First-principles data

Formula, Symmetry, System, Theory, Result
barium hafnium sulfide, P63/mmc, -, MACE-MPA-0 (machine-learned potential), lowest ω_opt(Γ) (< 0 if imaginary) -64.51 cm-1
B4P2AsSb, Pmm2, +1% uniaxial strain along [001], PBEsol, lowest ω_opt(Γ) (< 0 if imaginary) 132.9 cm-1
WCrO6, P21, -, PET-OMat-S (machine-learned potential), lowest ω_opt(Γ) (< 0 if imaginary) 50.48 cm-1
NaBiHf2O6, P4mm, -, PBE, "lowest ω_opt(Γ) (< 0 if imaginary) -59.13 cm-1; orientationally averaged electronic relative permittivity ε_r,∞ 4.785; directionally averaged long-wavelength refractive index 2.188; birefringence Δn (n_e − n_o) -0.034"
lithium magnesium borate, C2/c, -, MACE-MPA-0 (machine-learned potential), lowest ω_opt(Γ) (< 0 if imaginary) -107.9 cm-1
PdNi3GeSi3, Pm, -, SevenNet-l3i5 (machine-learned potential), lowest ω_opt(Γ) (< 0 if imaginary) 106.5 cm-1
HgCdSe2, P3m1, at 1 GPa, PBE, lowest ω_opt(Γ) (< 0 if imaginary) 25.23 cm-1
GeSi3, P3m1, +1% biaxial strain in the (10-10) plane, GFN1-xTB (tight binding), lowest ω_opt(Γ) (< 0 if imaginary) 79.08 cm-1